Calculated properties

TiPt8Cu2 (C2/m)
functional: r2SCAN
NN Pt–Cu separation: 2.67 Å
NN Ti–Pt separation: 2.71 Å

monoclinic La2ReOs2B5 (No. 5), osmium-189 Mössbauer spectra
functional: r2SCAN
δ(Os) relative to the ¹⁸⁹Ir source: -0.60 mm/s

monoclinic Ta4Nb3Au2 (No. 12)
functional: r2SCAN
N_5d(EF) of Ta in states/(eV·Ta atom): 0.79
N_4d(EF) of Nb in states/(eV·Nb atom): 0.96
N_5d(EF) of Au in states/(eV·Au atom): 0.20

Ra2OsO5(OH) (Cm)
functional: r2SCAN
NN O–H separation: 0.97 Å
NN Os–O separation: 1.79 Å
NN Ra–O separation: 2.76 Å

In5Ga2 (P4/mbm)
functional: r2SCAN
NN In–Ga separation: 3.07 Å

RbEuPSe4 (P21/m)
functional: r²SCAN+rVV10
V/N: 29.5 Å3/atom

monoclinic K3Y2AcO6 (No. 12)
functional: r2SCAN
calculated smallest direct band-gap energy Eg,dir: 4.15 eV
calculated band-gap energy (incl. SOC): 3.89 eV

tetragonal SrCe3V4O16 (No. 115)
functional: r²SCAN+U
saturation magnetic polarisation Js: 0.067 T
electron spin polarisation at εF: 100 %

BaFeF6 (R-3m)
functional: r²SCAN+U
wavelength of the dip in R(λ): 420 nm
R at the reflectance dip: 4 %

tetragonal Ag2SeO4 (No. 121)
functional: r2SCAN
E(VB) − E(VB−1): 1.19 eV

rhombohedral ScMgPd4Ga2 (No. 166)
functional: r2SCAN
400–700 nm absorption cross section per volume of a sphere in water in the small-particle limit: 23 μm²/μm³
700–1350 nm absorption cross section per volume of a sphere in water in the small-particle limit: 7.0 μm²/μm³

orthorhombic CaCe2PdPt2Pb3 (No. 38)
functional: r2SCAN
ΔEf: -0.88 eV/atom

C (Fd-3m)
functional: r2SCAN
average partial charge on carbon by Bader partitioning: 0.00 e

tetragonal CuAlS2 (No. 115)
functional: r2SCAN
absolute value of the nuclear quadrupole coupling constant of aluminum: 2.22 MHz
Al NQR frequency ν_NQR (highest line): 0.666 MHz
Vzz at the S nucleus: -4.86 ×10²¹ V/m²
S-site field-gradient asymmetry parameter: 0.82
absolute value of the nuclear quadrupole coupling constant of sulfur: 8.15 MHz
S NQR frequency ν_NQR (highest line): 4.51 MHz

tetragonal La3YPd12 (No. 123)
functional: r2SCAN
first-neighbor distance r(Pd–Pd): 2.89 Å
NN Y–Pd separation: 2.89 Å
NN La–Pd separation: 2.95 Å

cubic V6IrPd (No. 200)
functional: r2SCAN
L*: 85
CIELAB a*: 0.00
CIELAB b*: 4
CIELAB chroma C*: 4

tetragonal FePd2Au (No. 123)
functional: r2SCAN
ΔEf: -0.14 eV/atom

2H-CrSe2
functional: r²SCAN+rVV10 shifted to the HSE06 gap
calculated absorption threshold measured from the band-gap energy: 0.26 eV
lowest photon energy with direct absorption coefficient α_dir ≥ 10 μm⁻¹: 0.77 eV
coefficient of direct absorption for 589 nm light: 26 per μm
ideal PCE at 0.5 μm absorber thickness (direct transitions only): 9.0 %

hexagonal Ca2Cu3Ga (No. 194)
functional: r2SCAN
D(EF): 0.44 per eV per atom

epsilon-Fe2N (P-31m)
functional: r2SCAN
average partial charge on iron by Bader partitioning: 0.75 e
average partial charge on nitrogen by Bader partitioning: -1.50 e

orthorhombic PbBiCu4FeS6 (No. 26)
functional: r2SCAN
Vzz at the Pb nucleus: 5.35 ×10²¹ V/m²
Pb-site field-gradient asymmetry parameter: 0.16
Vzz at the Bi nucleus: -22.9 ×10²¹ V/m²
Bi-site field-gradient asymmetry parameter: 0.14
absolute value of the nuclear quadrupole coupling constant of bismuth: 234 MHz
Bi NQR frequency ν_NQR (highest line): 38.9 MHz

orthorhombic LaEu2Pt3Pb3 (No. 38)
functional: r2SCAN
N_6p(EF) of Pb in states/(eV·Pb atom): 0.66

hexagonal LaZn2 (No. 194)
functional: r2SCAN
lanthanum 5d occupation number per atom: 2.9
band center ε_5d − EF of occupied La states: -1.91 eV
lanthanum 4f occupation number per atom: 0.2
band center ε_4f − EF of occupied La states: -1.04 eV
zinc 3d occupation number per atom: 9.9
band center ε_3d − EF of occupied Zn states: -7.30 eV

YMgB (Cmcm)
functional: r2SCAN
C11: 123 GPa
C12: 48.5 GPa
C13: 15.6 GPa
C22: 57.7 GPa
C23: 32.3 GPa
C33: 193 GPa